Task: estimate the DFT-PBEsol result for Ca$_2$In$_3$As$_3$ in P4mm, No. 99 (+1% axial strain along [110] at fixed cross-section).
Answer: average nearest-neighbor distance 2.971 angstrom, minimum first-shell coordination distance d$_{min}$ of Ca 3.012 angstrom and longest Ca bond length in the first coordination shell 3.597 angstrom

Q: What does DFT-PBEsol give for Li5AgO2S in P4/mmm (+1.5% uniaxial strain along [100], other dimensions held)?
A: The average nearest-neighbor distance is 2.019 angstrom, the minimum first-shell coordination distance d$_{min}$ of Li is 1.919 angstrom and the longest Li bond length in the first coordination shell is 2.033 angstrom.

Task: estimate the DFT-PBE result for Ru2Cu in P4/mmm (on the lattice of Al2Cu).
Answer: average nearest-neighbor distance 2.516 angstrom and mean distance d$_{avg}$ of the 4 nearest atoms from the Ru site 2.516 angstrom

Task: estimate the DFT-PBEsol result for HfWSn2O8 in Pmmm (on the lattice of HfWTi2O8).
Answer: average nearest-neighbor distance 1.981 angstrom and mean distance d$_{avg}$ of the 6 nearest atoms from the Sn site 2.019 angstrom

Q: What does DFT-PBE give for an isolated sheet of NbReS$_4$?
A: The average nearest-neighbor distance is 2.411 angstrom, the geometric thickness (center to center of the outermost atoms) is 3.196 angstrom, the length of lattice vector a is 3.209 angstrom, the lattice constant b is 5.561 angstrom and the mean distance d$_{avg}$ of the 6 nearest atoms from the Nb site is 2.459 angstrom.

Task: estimate the DFT-PBEsol result for PdPt$_3$SiGe$_3$ in Pm, No. 6 (same cell size and shape as PdNi$_3$SiGe$_3$).
Answer: average nearest-neighbor distance 2.396 angstrom and Pt-site bond distance averaged over the first neighbor shell 2.546 angstrom

Task: estimate the DFT-PBE result for InAl$_2$P$_3$ in P3m1, No. 156 (same cell size and shape as InAl$_2$As$_3$).
Answer: average nearest-neighbor distance 2.498 angstrom and mean distance d$_{avg}$ of the 4 nearest atoms from the P site 2.547 angstrom

Task: estimate the DFT-PBEsol result for Mo$_4$GaSe$_4$S$_4$ in Cm, No. 8 (-2.25% axial strain along [001] at fixed cross-section).
Answer: average nearest-neighbor distance 2.356 angstrom, minimum first-shell coordination distance d$_{min}$ of Mo 2.317 angstrom and longest Mo bond length in the first coordination shell 2.903 angstrom

Task: estimate the DFT-PBEsol result for an isolated sheet of TiSe$_2$ (strained -3% along both in-plane axes).
Answer: average nearest-neighbor distance 2.513 angstrom, geometric thickness (center to center of the outermost atoms) 3.200 angstrom, minimum first-shell coordination distance d$_{min}$ of Se 2.513 angstrom and longest Se bond length in the first coordination shell 2.513 angstrom

Q: What does DFT-PBEsol give for ZrNbMo2Si4 in Pmmm (on the lattice of ZrNbTi2Si4)?
A: The average nearest-neighbor distance is 2.614 angstrom and the mean distance d$_{avg}$ of the 12 nearest atoms from the Mo site is 2.806 angstrom.

Task: estimate the DFT-PBE result for TiPtPd$_2$Si$_4$ in Pm, No. 6 (+2.25% shear deformation between [010] and [001]).
Answer: average nearest-neighbor distance 2.490 angstrom, minimum first-shell coordination distance d$_{min}$ of Si 2.470 angstrom and longest Si bond length in the first coordination shell 2.762 angstrom

Task: estimate the DFT-PBE result for LaGa$_2$ in P6/mmm, No. 191 (same cell size and shape as YGa$_2$).
Answer: average nearest-neighbor distance 2.685 angstrom and mean distance d$_{avg}$ of the 12 nearest atoms from the La site 3.188 angstrom

Q: What does DFT-PBE give for Sr2TiRuO6 in P4/mmm (+1.5% biaxial strain in the (001) plane, other dimensions held)?
A: The average nearest-neighbor distance is 2.135 angstrom, the minimum first-shell coordination distance d$_{min}$ of O is 1.944 angstrom and the longest O bond length in the first coordination shell is 2.032 angstrom.

Q: What does DFT (LDA) give for Ti$_3$V$_2$CN$_4$ in R$\bar{3}$m, No. 166 (+2.4% axial strain along [11$\bar{2}$0] at fixed cross-section)?
A: The average nearest-neighbor distance is 2.063 angstrom, the minimum first-shell coordination distance d$_{min}$ of C is 2.032 angstrom and the longest C bond length in the first coordination shell is 2.048 angstrom.

Task: estimate the DFT-PBEsol result for Co$_3$Ag in P$\bar{6}$m2, No. 187 (same cell size and shape as Co$_3$Pd).
Answer: average nearest-neighbor distance 2.427 angstrom and mean distance d$_{avg}$ of the 12 nearest atoms from the Ag site 2.623 angstrom

Q: What does DFT-PBE give for NaF in Fm$\bar{3}$m, No. 225 (same cell size and shape as AgF)?
A: The average nearest-neighbor distance is 2.507 angstrom and the mean distance d$_{avg}$ of the 6 nearest atoms from the Na site is 2.507 angstrom.